Simulation summary

ωB97M-V/SMD//B3LYP-D4 predicts that Si–N bond cleavage in SiF3-N(CH3)2 (a cluster model of SiCN) by H3PO4 in aqueous solution (3 further explicit waters, etchant at 1 mol/L, associative path) (remark: this method missed its lab check; in ωB97M-V/SMD it lies below a neighboring minimum, so is no barrier from that side) has a Gibbs free energy of TS3 (H transfer) relative to the separated reactants at 25 °C of -64.5 kJ mol⁻¹.
HSE06 predicts that a vanadium-on-Cd substitution in hexagonal CdSe (remark: spin-orbit coupling matters here, and is left out; less sure for a partly filled d or f shell; this method missed its lab check) has a (0/1+) thermodynamic transition level above the valence band edge of 1.26 eV and a (0/1+) thermodynamic transition level below the conduction band edge of 0.32 eV.
DD-r2SCAN gives a S_O-Ta_Hf pair in monoclinic HfO2 (space group #14) (in its lowest form at each charge) (remark: the supercell may bias an open shell's anisotropy; not checked against measurements) a lowest eigenvalue of the elastic dipole tensor in charge state 0 (positive for lattice expansion) of -4.3 eV, an intermediate eigenvalue of the elastic dipole tensor in charge state 0 (positive for lattice expansion) of 4.9 eV and a maximum eigenvalue of the elastic dipole tensor Pij for q = 0 (positive = expansive) of 19.6 eV.
r2SCAN+rVV10 gives the band of the symmetric C-H stretch of CH3 bonded to Ga (2 modes per cell) at the reacting site before the step O-GaMe2* + H2O → O-GaMe(OH)* + CH4 (earlier: GaMe3 binds at O-H and loses Me as CH4) on a-InGaZnO4 with 6.9 surface OH sites per nm² (1.2 nm² cell) (remark: such values missed their lab check in r2SCAN+rVV10; one small patch, and a learned potential made the glass) an intensity-weighted mean harmonic frequency of 3009 cm^-1, a 0→1 transition wavenumber (Morse oscillator estimate) of 2881 cm^-1 and an ω_harm (D in place of H) of 2159 cm^-1.
RPBE//r2SCAN+rVV10 gives the reaction N-H* + VCl4 → N-VCl3* + HCl (first ligand exchange) on β-Si3N4(0001) with 6.0 NH2 and 6.0 NH per nm² (1.50 nm² cell) (remark: not checked against measurements) a pre-reaction adsorption energy, negative when bound of 0.25 eV.
r²SCAN gives BaF2 (space group Fm-3m) (fluorite-type structure, in tension along [110], other stresses relaxed) an ε_trans along [001] at ε_axial = +1% of -0.3 %, an ε_trans along [001] at ε_axial = +2.5% of -0.8 %, an ε_trans along [001] at ε_axial = +5% of -1.5 %, an ε_trans along [001] at ε_axial = +7.5% of -2.1 %, an ε_trans along [001] at ε_axial = +10% of -2.6 % and an ε_trans along [001] at ε_axial = +12.5% of -3.0 %.
r2SCAN on HSE06 geometries predicts that a B_Si-Si_Hf pair in zircon-type HfSiO4 (charge -2, spin 1/2, about Cs symmetry, nucleus: O with 2 Si at 1.63 to 1.80 Å and 1 Hf at 2.38 Å, 1.8 Å from the atom with the most spin) has a ¹⁷O NQCC of -4.22 MHz and a site spin magnetisation (Voronoi-cell integration) of 0.051 electrons.
PBEsol gives a kink in the step along [1-10] on the (110) surface of Ir (space group Fm-3m) (unreconstructed, from the vicinal (10 11 -2) surface with kinks 10.8 Å apart and terraces 10.1 Å wide, for the Ir atom with 8 neighbours within 3.25 Å) an outward displacement from the bulk position normal to the vicinal surface of -0.08 angstrom, a mean bond-length relaxation (d − d_bulk)/d_bulk of -1.5 % and a centroid of the occupied d-projected DOS with respect to EF of -3.08 eV.
rev-vdW-DF2 gives an ordered monolayer of the sulfonic acid C8H18O3S (R-SO3H → RSO3* + H*, R = octyl, H* on a surface anion) on bare rutile TiO2(110) (2.61 molecules per nm², 1 per cell) (remark: this kind of calculation missed its lab check; sensitive to the slab's thickness; such changes were mostly too negative) a work function change upon coating (vacuum level shift, no band bending) of -1.09 eV.
PBEsol gives Zn solute at the Σ7(0001) twist GB in hcp Ru (0.75 solute atoms per nm²) (remark: the same calculation in r2SCAN missed its lab check) a minimum segregation energy over all sites, relative to the most stable bulk Ru site (negative if bound) of -0.66 eV.
r2SCAN ΔSCF gives a Hf_Al-La_Al pair in corundum (Al2O3) (charge +1, atom: O with 3 Al at 1.85 to 2.03 Å and 1 Hf at 2.01 Å, 2.0 Å from the defect) (remark: such values missed their lab check) an O 1s core-level shift relative to the perfect crystal of 0.46 eV, an initial-state term of ΔEB(O 1s) (defective minus perfect crystal) of 0.68 eV and a ΔEB(O 1s) due to final-state effects (vs. the pristine host) of -0.22 eV.
r2SCAN+rVV10 gives the reaction O-H* + Si2Cl6 → O-Si(SiCl3)Cl2* + HCl (first ligand exchange; SiCl3 = trichlorosilyl) on dried amorphous SiO2, with strained, exposed Si and 1.4 free OH per nm² (1.45 nm² cell) (remark: one patch of a glass that a learned potential made) a ZPE(TS) − ZPE(separated reactants) of -0.01 eV and a ΔZPE (separated reactants → separated products) of -0.09 eV.